Compound & Space group & Case & Theory & Remark & Result \\
\hline
YAl$_{3}$O$_{6}$ & #146 & - & MACE-MPA-0 (machine-learned potential) & - & compression modulus 184 GPa \\
SnPtS$_{4}$ & #156 & - & PBE+D3(BJ) & - & effective mass of electrons 0.55 m_e \\
HfZrSe2Te2 & - & sheet & DFT (PBE) & - & workfunction 5.0 eV \\
2H-silicon & - & +1% (10-10) biaxial strain & LAK & - & strain energy 2.907 meV per atom; mean biaxial stress (tension positive) 2.282 GPa \\
Ni2SeTe & - & sheet, +2.4% uniaxial strain along a shortest lattice vector, other dimensions held & rSCAN & doubtful & workfunction 5.1 eV \\
spinel Mg$_{2}$VO$_{4}$ & - & magnetic moments reversed on every other (001) plane & DFT-LDA & - & volume per atom 10 Å³/atom \\
SnSiC$_{2}$ & #156 & ordered P3m1 structure with 38% unlike-atom pairs & DFT (PBEsol) & doubtful: it includes the strain energy of another functional's geometry & energy difference ΔE with respect to the P63mc ordered configuration 10.35 meV per atom \\
1T-tungsten disulfide & - & - & PET-MAD-S 1.6 (machine-learned potential) & doubtful: it includes the strain energy of another functional's geometry & E − E(R-3m) -9.32 meV per atom \\